ZrS2 (space group Pca21) by DFT-PBEsol → mean electron effective mass 0.82 m_e
monoclinic SiSn (space group Cm, No. 8), -0.75% uniaxial strain parallel to [010] by DFT (LDA) → density of states within about 0.2 eV of the Fermi level 0.066 states/eV per atom, energy relative to the unstrained cell 0.476 meV/atom, uniaxial stress, positive in tension -0.744 GPa